crystal; symmetry; method; remark; result
Cr2PdPt9; P4/mmm; r2SCAN meta-GGA; -; density of states at the Fermi level 1.30 per eV per atom
Al3Rh4Fe; P4/mmm, tetragonal; r2SCAN meta-GGA; -; "N_3d(EF) of Fe in states/(eV·Fe atom) 0.47; N_4d(EF) of Rh in states/(eV·Rh atom) 0.28; N_3p(EF) of Al in states/(eV·Al atom) 0.092"
CdAgMgY; F-43m, cubic; r2SCAN meta-GGA; -; mean atomic volume 22.0 Å³/atom
Al5RhNiSr; Imm2, orthorhombic; r2SCAN meta-GGA; metallic, and in good metals electrons carry most of the heat; "B/G 1.65; compressional wave velocity 5.73 km/s; transverse acoustic velocity 3.32 km/s; mean acoustic wave velocity 3.68 km/s; θ_Debye 418 K; minimum phonon thermal conductivity 1.0 W/mK"
TaPdBa2O6; Fm-3m, cubic; r2SCAN meta-GGA; -; "distance between the nearest tantalum and oxygen atoms 1.98 angstrom; distance between the nearest palladium and oxygen atoms 2.11 angstrom; distance between the nearest barium and oxygen atoms 2.90 angstrom"
GaZrHf2; P4/mmm, tetragonal; r2SCAN meta-GGA; -; "size of the Zr NMR quadrupolar coupling CQ 10.0 MHz; frequency of the uppermost Zr NQR line 3.01 MHz; Vzz at the Ga nucleus 0.54 ×10²¹ V/m²; EFG asymmetry parameter η at the Ga site 0.00; size of the Ga NMR quadrupolar coupling CQ 2.23 MHz; frequency of the uppermost Ga NQR line 1.12 MHz"
Pr3MnBi5; P63/mcm; r2SCAN+rVV10; -; "average QTAIM charge of Pr 1.43 e; average QTAIM charge of Mn 0.66 e; average QTAIM charge of Bi -0.99 e"
C4H14F5InN2; Ibam, orthorhombic; r2SCAN+rVV10; -; energy separation ΔE to the next valence band 0.00 eV